DFT results

Crystal; Space group; Case; Method; Remark; Result
monoclinic hafnia; -; Be on the Hf site (Be(Hf)), spin magnetic moments of 0 and 1 μB in charge states 0 and -1, respectively, metastable in charge state 0; HSE06; "it has rearranged away from the named sites; the same atoms are lower as another defect; one charge is never the lowest (negative U); from an extrapolated curve; such barriers missed their lab check, and real ones can be far lower"; "classical electron trapping barrier from configuration-coordinate potential energy curves, defect charge 0 before capture 0.00 eV; Marcus barrier for electron capture in charge state 0 0.11 eV"
Ru at the Σ11 (113)[1-10] STGB of Cu (fcc); -; dopant on Cu site, 4.72 dopant atoms/nm²; r²SCAN; the solute's site lies off the boundary plane; "shortest ruthenium-copper distance 2.53 angstrom; net atomic charge of the Ru solute from Bader analysis -0.22 e; change in grain boundary normal expansion with respect to the clean boundary 0.03 angstrom"
isolated H⁰–Os⁰ atom pair; -; collision treated classically, repulsive wall only, lowest state found, as a function of relative translational energy; scalar-relativistic ωB97M-V; not checked against measurements; "diffusion cross section at 100 eV 1.18 Å²; diffusion cross section at 300 eV 0.589 Å²; diffusion cross section at 1000 eV 0.229 Å²; diffusion cross section at 3000 eV 0.0848 Å²"
4H-silicon carbide; -; Si-C pair (Si(C)–C(i)), 4H polytype, charge 0, C1 symmetry, local vibrational mode: the 3rd highest of 3, mostly of atoms other than the defect's C, in a phonon gap; PBEsol at r2SCAN's lattice; its lab check passed, but had no case like this; harmonic wavenumber 645 cm-1
the gas-phase reaction Si(NHtBu)(OMe)3 → Si(OMe)3 + NHtBu; -; -; PBE0-D3(BJ); -; "Si-N bond length to the leaving ligand in the reactant 1.695 angstrom; overall Wiberg-Mayer bond order between the leaving ligand and the rest of the complex 0.87; reciprocal of the compliance constant of the bond that breaks 455 N/m; Bader charge of the leaving ligand in the reactant -0.76 e; electronic bond dissociation energy without fragment relaxation 464 kJ mol⁻¹"
the aqueous cleavage of the Ga-Sb bond of Ga(OH)2(H2O)-SbH2 (a cluster model of GaSb) by HF; -; 3 further explicit waters, etchant at 1 mol/L, a path on which the metal first binds the new group; LC-ωPBE-D3(BJ)/SMD//B3LYP-D4; "this method missed its lab check; the metal has fewer neighbors than in many solids, so may react far more easily than its film; the metal may hold too few waters; ωB97M-V's barriers on metals are below measured ones"; "effective activation Gibbs energy at 25 °C (maximum rise above the lowest preceding minimum, reactants included) 109.8 kJ mol⁻¹; log10 of the Eyring rate constant per bond (s⁻¹) at 25 °C and 1 M etchant -6.4"
atomic Cl adsorbed on bare W(110); -; coverage 0.88 per nm²; vdW-DF2; -; d_min(Cl_ads-W_surf) 2.56 angstrom
Cu at an W site in a-W2C; -; unweighted average over sites; r²SCAN; "not checked against measurements; a learned potential made the glass; only 2 sites gave a value; sites were chosen for an easy hop of the host's atom"; "solute–vacancy binding energy for an adjacent W vacancy (positive = attraction) -0.43 eV; excess activation energy of vacancy-mediated hopping over W's own (hop barrier difference less vacancy binding) 0.09 eV"
gas-phase dissociative electron attachment e⁻ + Mo(iPr)F5 → Mo(iPr)F4 + F⁻; -; -; B2GP-PLYP-D3(BJ)//ωB97X-D3(BJ); not checked against measurements; thermodynamic threshold energy at 0 K 0.00 eV
the gas-phase reaction ReI(CO)5 → Re(CO)5 + I; -; -; a collision-limit estimate on ωB97M-V//PBE0-D3(BJ); not checked against measurements; "log₁₀ of the upper-bound high-pressure-limit rate coefficient in s⁻¹ at 200 °C -11.4; log₁₀ of the upper-bound high-pressure-limit rate coefficient in s⁻¹ at 300 °C -6.4; log₁₀ of the upper-bound high-pressure-limit rate coefficient in s⁻¹ at 400 °C -2.9"
alpha-Al2O3; R-3c; C on Al's site next to C on O's site, charge -3, C1 symmetry, atom: one of the defect's two C, with 1 C and 3 Al as neighbours; r²SCAN; -; "highest single-atom vibrational wavenumber with all other atoms frozen 1426 cm-1; single-atom vibrational frequency along the axis of intermediate stiffness with all other atoms frozen 638 cm-1; Einstein wavenumber along the softest principal axis (all other atoms fixed) 533 cm-1"
Mg and Hf co-doped wurtzite Al0.75Sc0.25N (4.17% and 4.17% of cation sites, respectively); -; cell and ions relaxed to zero stress, single Al32Sc12Hf2Mg2N48 SQS cell; r²SCAN; the same calculation in r2SCAN+rVV10 missed its lab check; thickness-mode electromechanical coupling coefficient kt² 17.2 %